{"compound": "Ni₄LiCu", "space_group": "P2/m", "method": "DFT-HSE06", "remark": "doubtful", "average volume per atom [Å³ per atom]": 11.5}
{"compound": "ZrTaW₂Ge₂", "space_group": "P4mm", "method": "DFT-HSE06", "average volume per atom [Å³ per atom]": 16.9}
{"compound": "NaAg2YCl6", "space_group": "R-3", "method": "DFT-HSE06", "average volume per atom [Å³ per atom]": 26.9}
{"compound": "K6Au4BrCl", "space_group": "I4/mmm", "method": "DFT-HSE06", "average volume per atom [Å³ per atom]": 31.7}